Calculated properties

interstitial O near the interface of SiO2 on the polar faces of 4H-SiC, 3.9 Å into the amorphous SiO2 from interface 2, the C face, (000-1), of 4H-SiC against SiO2, bonded to 2 Si at charge 0, bonded to 2 Si at charge -2 / hybrid DFT (HSE06) (remark: one site in one model; its rebonding leaves an atom further out short of a bond; the defect moves or rebonds away from this site) / net spin moment (charge state 0) 0.00 μB / length of the O atom's shortest bond, to Si (charge state 0) 1.582 Å / intrinsic atomic orbital (IAO) charge of the O atom (charge state 0) -0.93 e
near-interface V_O–N defect at Al₂O₃ on the cation-terminated In₀.₅Ga₀.₅As(001) surface, 0.1 Å into the In0.5Ga0.5As from interface 1, the upper cation-terminated (001) face of In0.5Ga0.5As against Al2O3 / hybrid DFT (HSE06) (remark: one site in one model) / net spin moment (charge state 0) 1 μB / length of the N atom's shortest bond, to Al (charge state 0) 1.852 Å / intrinsic atomic orbital (IAO) charge of the N atom (charge state 0) -0.81 e / largest Hirshfeld spin of one atom, on N (charge state 0) 0.50 μB
P vacancy near the pseudomorphic In₀.₅Ga₀.₅As/InP(001) interface, 5.2 Å into the InP from interface 1, at a site bonded to 4 In / hybrid DFT (HSE06) (remark: one site in one model) / net spin moment (charge state +2) 1 μB / shortest distance across the vacancy, In-In (charge state +2) 4.48 Å / largest Hirshfeld spin of one atom, on In (charge state +2) 0.21 μB
S vacancy near the interface of a-Al₂O₃ on ML MoS₂, 1.5 Å into the monolayer MoS2 from interface 1, at a site bonded to 3 Mo / HSE06+D3(BJ) (remark: one site in one model) / net spin moment (charge state +1) 1 μB / shortest distance across the vacancy, Mo-Mo (charge state +1) 3.11 Å / largest Hirshfeld spin of one atom, on Mo (charge state +1) 0.14 μB
Ge_2O≡Ge• dangling bond with added SH, near the HfO₂/Ge(001) interface, 0.3 Å into the Ge from interface 2, the lower (001) face of Ge against HfO2 / hybrid DFT (HSE06) (remark: one site in one model; the passivant also bonds to other atoms) / net spin moment (charge state +2) 0.00 μB
Si dangling bond (backed by three Si) with added F near the interface of SiO2 on Si0.75Ge0.25(001) strained to Si, 0.8 Å into the Si0.75Ge0.25 from interface 2 / hybrid DFT (HSE06) (remark: one site in one model) / net spin moment (charge state 0) 0.00 μB / length of the F atom's shortest bond, to Si (charge state 0) 1.609 Å / intrinsic atomic orbital (IAO) charge of the F atom (charge state 0) -0.53 e
an O vacancy near the interface of amorphous HfO2 on amorphous Al2O3, 5.0 Å into the amorphous Al2O3 from interface 1, at a site bonded to 3 Al / hybrid DFT (HSE06) (remark: one site in one model) / net spin moment (charge state +1) 1 μB / shortest distance across the vacancy, Al-Al (charge state +1) 2.97 Å / largest Hirshfeld spin of one atom, on Al (charge state +1) 0.27 μB
oxygen-vacancy–nitrogen complex near the interface of an amorphous HfO₂ film on amorphous SiO₂, 2.7 Å into the amorphous HfO2 from interface 1 / hybrid DFT (HSE06) (remark: one site in one model; the defect moves or rebonds away from this site) / net spin moment (charge state +4) 1 μB / length of the N atom's shortest bond, to O (charge state +4) 1.336 Å / intrinsic atomic orbital (IAO) charge of the N atom (charge state +4) 0.10 e / largest Hirshfeld spin of one atom, on N (charge state +4) 0.58 μB
single Rh impurity atom in glassy SiOₓ with x = 1.5, charge +3, mean over cells' lowest sites / DFT (r2SCAN) (remark: the glass is a bond-switching model) / net spin moment 0.0 μB
indium substituting for hafnium near the interface of amorphous HfO₂ on amorphous InGa₃Zn₂O₈, 0.4 Å into the amorphous HfO2 from interface 1, at a site bonded to 6 O / hybrid DFT (HSE06) (remark: one site in one model) / net spin moment (charge state -1) 0.00 μB / length of the In atom's shortest bond, to O (charge state -1) 2.069 Å / intrinsic atomic orbital (IAO) charge of the In atom (charge state -1) 1.24 e
zinc substituting for aluminum near the interface of amorphous Al₂O₃ on amorphous InGaZnO₄, 0.9 Å into the amorphous Al2O3 from interface 1, at a site bonded to 4 O / hybrid DFT (HSE06) (remark: one site in one model) / net spin moment (charge state -1) 0.00 μB / length of the Zn atom's shortest bond, to O (charge state -1) 1.918 Å / intrinsic atomic orbital (IAO) charge of the Zn atom (charge state -1) 1.55 e
a Si vacancy near the interface of Si3N4 on Si(111), 4.6 Å into the Si from interface 1, at a site bonded to 4 Si / hybrid DFT (HSE06) (remark: one site in one model) / net spin moment (charge state 0) 0.00 μB / shortest distance across the vacancy, Si-Si (charge state 0) 2.79 Å
near-interfacial O_i defect in an a-Al₂O₃/a-InGaZn₄O₇ stack, 4.3 Å into the amorphous InGaZn4O7 from interface 1, bonded to 1 Ga + 1 In + 2 Zn at charge 0, bonded to 2 Al + 1 In + 1 Zn at charge -2 / hybrid DFT (HSE06) (remark: one site in one model; its depth differs with its charge) / net spin moment (charge state -2) 0.00 μB / length of the O atom's shortest bond, to Al (charge state -2) 1.872 Å / intrinsic atomic orbital (IAO) charge of the O atom (charge state -2) -0.98 e
one F atom on free-standing monolayer h-BN with a four-atom hole (one B and its three neighbours), where it lands / RPBE-D3(0) on r2SCAN+rVV10 geometries (remark: bonds of the sheet break open) / net spin moment 1 μB
one Si atom on free-standing graphene with a four-atom hole (one C and its three neighbours), at the transition state for passing through / HSE06-D3(BJ) on r2SCAN+rVV10 geometries (remark: bonds of the sheet break open; the spin state depends on the k-mesh) / net spin moment 1 μB
Si vacancy near the interface of coherently strained Ge on Si(001), 4.8 Å into the Si from interface 1, at a site bonded to 4 Si / hybrid DFT (HSE06) (remark: one site in one model) / net spin moment (charge state 0) 0.00 μB / shortest distance across the vacancy, Si-Si (charge state 0) 2.94 Å
H_i near the Al₂O₃/InAs(001) interface with In termination, 0.1 Å into the amorphous Al2O3 from interface 2, the lower cation-terminated (001) face of InAs against Al2O3, bonded to 1 O at charge +1, bonded to 1 O at charge -1 / hybrid DFT (HSE06) (remark: one site in one model; the H stays a proton, with its electrons on the stack's own atoms) / net spin moment (charge state -1) 0.00 μB / length of the H atom's shortest bond, to O (charge state -1) 0.972 Å / intrinsic atomic orbital (IAO) charge of the H atom (charge state -1) 0.37 e
S vacancy near the interface of a-HfO₂ on ML MoS₂, 1.5 Å into the monolayer MoS2 from interface 1, at a site bonded to 3 Mo / HSE06+D3(BJ) (remark: one site in one model) / net spin moment (charge state +1) 1 μB / shortest distance across the vacancy, Mo-Mo (charge state +1) 3.19 Å / largest Hirshfeld spin of one atom, on Mo (charge state +1) 0.27 μB
interstitial O near the SiO₂/Si(111) interface, 5.6 Å into the amorphous SiO2 from interface 2, bonded to 2 Si at charge 0, bonded to 2 Si at charge -2 / hybrid DFT (HSE06) (remark: one site in one model; the defect moves or rebonds away from this site) / net spin moment (charge state 0) 0.00 μB / length of the O atom's shortest bond, to Si (charge state 0) 1.601 Å / intrinsic atomic orbital (IAO) charge of the O atom (charge state 0) -0.91 e
O vacancy near the a-Al₂O₃/c-In₂O₃(001) (bixbyite) interface, 3.1 Å into the amorphous Al2O3 from interface 2, at a site bonded to 3 Al / hybrid DFT (HSE06) (remark: one site in one model) / net spin moment (charge state +1) 1 μB / shortest distance across the vacancy, Al-Al (charge state +1) 3.77 Å / largest Hirshfeld spin of one atom, on Al (charge state +1) 0.47 μB
C on Ga's site with added H near the interface of Si3N4 on the polar faces of GaN, 0.5 Å into the GaN from interface 1, the Ga face, (0001), of GaN against Si3N4 / hybrid DFT (HSE06) (remark: one site in one model) / net spin moment (charge state -1) 1 μB / largest Hirshfeld spin of one atom, on N (charge state -1) 0.45 μB
near-interfacial C-site Si in the Al₂O₃/4H-SiC(0001) system, 5.8 Å into the 4H-SiC from interface 2, the C face, (000-1), of 4H-SiC against Al2O3, at a site bonded to 4 Si / hybrid DFT (HSE06) (remark: one site in one model) / net spin moment (charge state +2) 0.00 μB / length of the Si atom's shortest bond, to Si (charge state +2) 2.187 Å / intrinsic atomic orbital (IAO) charge of the Si atom (charge state +2) -0.02 e
magnesium atom replacing sulfur in a free-standing 2H-MoS₂ monolayer / hybrid DFT (HSE06) (remark: such sites, shapes and spins missed their lab check) / net spin moment (charge +2) 0.0 μB / distance from the Mg atom to its nearest neighbour, S (charge +2) 2.55 Å / Bader charge of the Mg atom (charge +2) 1.57 e / net spin moment (charge +1) 1 μB / distance from the Mg atom to its nearest neighbour, S (charge +1) 2.62 Å / Bader charge of the Mg atom (charge +1) 1.55 e
near-interface V_Si in the HfO₂/SiO₂/Si(110) gate stack, 0.8 Å into the Si from interface 1, the upper (110) face of Si against SiO2, at a site bonded to 1 O + 3 Si / hybrid DFT (HSE06) (remark: one site in one model) / net spin moment (charge state -2) 0.00 μB / shortest distance across the vacancy, O-Si (charge state -2) 1.70 Å
single hydrogen atom on a suspended single-layer 1H-MoS₂ membrane with one sulfur atom missing from its upper side, where it lands from below / HSE06-D3(BJ) on r2SCAN+rVV10 geometries / net spin moment 1 μB / size of the largest atomic moment that opposes the main one (in its PAW sphere) 0.35 μB / size of the largest atomic moment (in its PAW sphere) 0.64 μB / calculated gap between the filled and empty levels at Γ (in a periodic sheet of 80 atoms) 1.24 eV
hydrogen interstitial (H_i) in the vicinity of the monolayer MoS₂/a-SiO₂ interface, 5.1 Å into the amorphous SiO2 from interface 2, bonded to 1 O at charge +1, bonded to 1 Si at charge -1 / HSE06+D3(BJ) (remark: one site in one model; its depth differs with its charge) / net spin moment (charge state +1) 0.00 μB / length of the H atom's shortest bond, to O (charge state +1) 1.035 Å / intrinsic atomic orbital (IAO) charge of the H atom (charge state +1) 0.41 e
an O vacancy with added H near the interface of SiO2 on the polar faces of GaN, 1.4 Å into the amorphous SiO2 from interface 2, the N face, (000-1), of GaN against SiO2 / hybrid DFT (HSE06) (remark: one site in one model; its depth differs with its charge) / net spin moment (charge state -1) 0.00 μB / length of the H atom's shortest bond, to Si (charge state -1) 1.482 Å / intrinsic atomic orbital (IAO) charge of the H atom (charge state -1) -0.17 e
interstitial O near the interface of amorphous ZrO2 on amorphous SiO2, 0.6 Å into the amorphous ZrO2 from interface 1, bonded to 2 O at charge +2, bonded to 2 Si + 1 Zr at charge -2 / hybrid DFT (HSE06) (remark: one site in one model; its depth differs with its charge) / net spin moment (charge state +2) 0.00 μB / length of the O atom's shortest bond, to O (charge state +2) 1.414 Å / intrinsic atomic orbital (IAO) charge of the O atom (charge state +2) 0.02 e
an N dangling bond (backed by two Si) with O in place of the N near the interface of Si3N4 on the polar faces of Al0.25Ga0.75N, 1.8 Å into the amorphous Si3N4 from interface 2, the N face, (000-1), of Al0.25Ga0.75N against Si3N4 / hybrid DFT (HSE06) (remark: one site in one model) / net spin moment (charge state 0) 0.00 μB / length of the O atom's shortest bond, to Si (charge state 0) 1.681 Å / intrinsic atomic orbital (IAO) charge of the O atom (charge state 0) -0.87 e
near-interface H_i at the GaN(0001)/Al₂SiO₅ interface, 2.8 Å into the amorphous Al2SiO5 from interface 2, the N face, (000-1), of GaN against Al2SiO5, bonded to 1 O at charge +1, bonded to 1 Al at charge -1 / hybrid DFT (HSE06) (remark: one site in one model) / net spin moment (charge state 0) 1 μB / intrinsic atomic orbital (IAO) charge of the H atom (charge state 0) 0.04 e / largest Hirshfeld spin of one atom, on H (charge state 0) 0.76 μB
Ge monovacancy near the interface between GeO₂ and Ge(001), 0.1 Å into the amorphous GeO2 from interface 2, at a site bonded to 1 Ge + 3 O / hybrid DFT (HSE06) (remark: one site in one model) / net spin moment (charge state +2) 0.00 μB / shortest distance across the vacancy, O-Ge (charge state +2) 1.75 Å
Ga vacancy near the HfO₂/GaN(0001) interface, 4.2 Å into the GaN from interface 2, the N face, (000-1), of GaN against HfO2, at a site bonded to 4 N / hybrid DFT (HSE06) (remark: one site in one model) / net spin moment (charge state -2) 1 μB / shortest distance across the vacancy, N-N (charge state -2) 3.40 Å / largest Hirshfeld spin of one atom, on N (charge state -2) 0.76 μB